[r2SCAN+rVV10] BaMo6Te8 (space group R-3): interband part of Im ε(ω) at a photon energy of 0.5 eV = 13, interband part of Im ε(ω) at a photon energy of 0.75 eV = 6.5, interband part of Im ε(ω) at a photon energy of 1 eV = 8.8, interband part of Im ε(ω) at a photon energy of 1.25 eV = 4.9, interband part of Im ε(ω) at a photon energy of 1.5 eV = 5.2, interband part of Im ε(ω) at a photon energy of 2 eV = 8.1
[r2SCAN] Zn5SrBa4 (space group P4/mmm): interband part of Im ε(ω) at a photon energy of 3 eV = 3.2, interband part of Im ε(ω) at a photon energy of 5 eV = 3.1
[r2SCAN] LaRhCuP2 (space group I-4m2): interband part of Im ε(ω) at a photon energy of 3 eV = 11, interband part of Im ε(ω) at a photon energy of 5 eV = 9.3
[r2SCAN] AuPd3La4 (space group Pmm2): interband part of Im ε(ω) at a photon energy of 0.5 eV = 48, interband part of Im ε(ω) at a photon energy of 0.75 eV = 29, interband part of Im ε(ω) at a photon energy of 1 eV = 20, interband part of Im ε(ω) at a photon energy of 1.25 eV = 17, interband part of Im ε(ω) at a photon energy of 1.5 eV = 16, interband part of Im ε(ω) at a photon energy of 2 eV = 14